Calculated properties

We ran optB86b-vdW on MgScGaO₄ in R3m, #160 (+4.5% uniaxial strain along [0001]) and found that its atomic volume is 11.6 Å³/atom.
We ran SevenNet-l3i5 (machine-learned potential) on Co₃IrSi₄ in R3, #146 and found that its atomic volume is 11.6 Å³/atom.
When TaNbV₄ in F-43m, #216 is calculated with DFT-PBEsol, the crystal density is 9.015 g/cc, the mean nearest-neighbor separation is 2.639 angstrom, the a is 7.060 angstrom and the avg. NN distance at the V site (6 neighbors) is 2.496 angstrom.
When TaNb₃As₂Bi₂ in Cm, #8 (-3% biaxial strain in the (010) plane) is calculated with DFT-PBEsol, the distance from tantalum to the furthest atom in its first coordination sphere is 2.857 angstrom and the out-of-plane strain normal to (010) is 3.359 %.
We ran DFT-PBE on TaVTe₂ in R-3m, #166 and found that its density of states within about 0.2 eV of the Fermi energy is 1.225 states/eV per atom and its average vF is 3.114 10⁵ m/s.
We ran DFT-PBE on dhcp Al in P63/mmc and found that its crystal density is 2.717 g/cc, its mean nearest-neighbor separation is 2.838 angstrom, its a is 2.838 angstrom, its lattice parameter c is 9.457 angstrom and its shortest interatomic distance involving Al is 2.838 angstrom. Measurements on Al (Fm-3m) find a density of 2.699 g/cm³ (99.996% Al).
We ran PBE+U on EuPtCd in Pnma, #62 and found that its maximum local spin moment is 6.730 Bohr magnetons.
When GeSi₂ in Imm2, #44 (at 2 GPa) is calculated with AM05, the atomic volume is 20.5 Å³/atom.